We ran r²SCAN on Nd3TaO7 [C222_1] and found that its ρ is 7.45 g/cm³ and its energy relative to competing phases is -33 meV atom⁻¹.

When CoNiCuGa3 [P2/m] is calculated with r²SCAN, the ρ is 7.63 g/cm³, the energy relative to competing phases is 42 meV atom⁻¹, the crystal binding energy relative to isolated atoms is 3.86 eV/atom and the DOS at the Fermi level is 0.45 per eV per atom.